{"formula": "Ca2Pt3O8", "sg": "R-3m", "case": "at 300 K", "xc": "r2SCAN", "frequency below which heat is carried (50%) [cm-1]": 66, "frequency below which heat is carried (90%) [cm-1]": 162}
{"formula": "NbOI3", "sg": "C2", "case": "at 600 K", "xc": "r2SCAN+rVV10", "lattice thermal conductivity (b) [W/(m K)]": 3.8}
{"formula": "MgZnSe2", "sg": "P-4m2", "xc": "r2SCAN", "refractive indices for light polarised (across c)": 2.293, "refractive indices for light polarised (along c)": 2.262}
{"formula": "anatase hafnium oxide", "case": "at 300 K", "xc": "r2SCAN", "median speed (heat carriers along the worst direction) [km/s]": 1.8, "median lifetime (heat carriers along the worst direction) [ps]": 11}
{"formula": "NiAs-type PtSn", "sg": "P63/mmc", "xc": "r2SCAN", "highest phonon energy [meV]": 25}
{"formula": "HfZrC2", "sg": "P4/mmm", "xc": "PBEsol+SOC", "phonon-limited resistivity at 300 K [μΩ cm]": 16.0}
{"formula": "BaP10", "sg": "Cmc2_1", "xc": "HSE06+SOC", "undoped conductivity over relaxation time (900 K) [×10¹⁸ per Ω m s]": 7.4e-05}
{"formula": "C12H8O14Sr2", "sg": "P-1", "case": "holes", "xc": "r2SCAN+SOC", "Seebeck coefficient at 900 K (doping 1e+18 per cm³) [μV/K]": 730, "Seebeck coefficient at 900 K (doping 1e+19 per cm³) [μV/K]": 532, "Seebeck coefficient at 900 K (doping 1e+20 per cm³) [μV/K]": 333, "Seebeck coefficient at 900 K (doping 1e+21 per cm³) [μV/K]": 131}
{"formula": "Ta6S", "sg": "P-1", "xc": "r2SCAN", "mean phonon frequency (Ta) [cm-1]": 133, "mean phonon frequency (S) [cm-1]": 329}
{"formula": "CaMgSnO4", "sg": "Imma", "xc": "r2SCAN", "electronic permittivity": 3.34, "ionic permittivity": 5.57, "refractive index": 1.83, "birefringence": 0.103, "reflectance below the gap": 0.086, "electronic polarisability [Å³ per formula unit]": 9.58}
{"formula": "SmMg2H7", "sg": "P4_12_12", "case": "at 300 K", "xc": "r2SCAN", "lattice thermal conductivity (a) [W/(m K)]": 2.0, "lattice thermal conductivity (b) [W/(m K)]": 2.0, "lattice thermal conductivity (c) [W/(m K)]": 2.3}
{"formula": "LaCuO3", "sg": "Ama2", "xc": "r2SCAN", "powder d [pm/V]": 52.1, "largest d with pump and harmonic polarised alike [pm/V]": 87.4, "Miller ratio [pm/V]": 0.378}
{"formula": "NiSeO2", "sg": "Pm", "xc": "r2SCAN+U", "remark": "has imaginary modes; may be too low, without LO-TO splitting", "highest phonon frequency [cm-1]": 818}
{"formula": "Ag3CuS2", "sg": "I41/a", "xc": "r2SCAN+SOC", "remark": "The undoped crystal's own electrons and holes change the coefficient by 10 μV/K or more up to 10¹⁸ per cm³ at 900 K, and the second set's often at heavier doping and lower temperature too. Those values hang on the gap, and on giving electrons and holes the same relaxation time. r2SCAN usually makes a gap too narrow. HSE06 gives these bands a gap of 1.94 eV", "undoped Seebeck coefficient (a, 900 K) [μV/K]": -518, "undoped Seebeck coefficient (c, 900 K) [μV/K]": -561}
{"formula": "CaZn2WN4", "sg": "Pmn21", "xc": "r2SCAN", "mean on site force constant (Ca) [N/m]": 131, "mean on site force constant (Zn) [N/m]": 132, "mean on site force constant (W) [N/m]": 790, "mean on site force constant (N) [N/m]": 269}
{"formula": "Y2RhSi3", "sg": "P63/mmc", "xc": "r2SCAN", "phonon energy below which half of the resistivity at 77 K lies [meV]": 17}